Computed values

Within one-shot HSE06 on r²SCAN+rVV10 orbitals and geometries, a free-standing (011) film of 8 cation layers cut from polar orthorhombic (Pca21) Hf0.5Zr0.5O2 (polar axis c, Hf and Zr in alternate planes, with 1 × (O replaced by 2 F) on each face per 37 Å² cell, faces named by its polarization as cut) (remark: not checked against measurements; the film left that phase as it relaxed, and what it became depends on the search) is found to have a slab excess energy over the bulk crystal and isolated HF and H2O at 0 K, divided by the combined area of both faces of 0.359 J/m^2 and a total energy referenced to the monoclinic (P21/c) bulk crystal and isolated HF and H2O at T = 0 K of 171.0 meV per cation.
a freestanding ZrO2 membrane with (111) faces and 3 cation layers, derived from the polar oIII polymorph (Pca2_1) (uncapped film with its in-plane lattice relaxed, polar direction c, areas of the unrelaxed cut, sides named by that cut's polarization) was studied in LDA on r²SCAN+rVV10 geometries (remark: not checked against measurements; the film left that phase as it relaxed, and what it became depends on the search), where its slab energy in excess of the bulk crystal divided by the total area of both surfaces equals 1.083 J/m^2, its energy difference E − Em (m: bulk monoclinic P21/c phase) equals 555.4 meV per cation and its vacuum level offset ΔE_vac (positive polar face minus negative polar face) equals 0.00 eV.
Within PBEsol on r²SCAN+rVV10 geometries, a freestanding HfO2 membrane with (010) faces and 2 cation layers, derived from the polar oIII polymorph (Pca2_1) (polar c direction, relaxed lateral lattice parameters, as-cut area basis, both faces bare) (remark: not checked against measurements; the film left that phase as it relaxed, and what it became depends on the search) is found to have a slab energy in excess of the bulk crystal divided by the total area of both surfaces of 1.685 J/m^2, an energy difference E − Em (m: bulk monoclinic P21/c phase) of 1444.5 meV per cation and an abs(E_vac(top face) − E_vac(bottom face)) of 0.01 eV.
Within PBEsol on r²SCAN+rVV10 geometries, a free-standing θ-Al2O3(001) slab (C2/m) with 6 cation layers (11.8 × 2.9 × 5.6 Å cell setting, bare surfaces, lateral lattice parameters relaxed, areas from the unrelaxed slab) (remark: not checked against measurements; the film left that phase as it relaxed, and what it became depends on the search) is found to have a slab energy in excess of the bulk crystal divided by the total area of both surfaces of 1.744 J/m^2, an energy relative to the bulk α (corundum, R-3c) phase of 404.7 meV per cation and an abs(E_vac(top face) − E_vac(bottom face)) of 0.01 eV.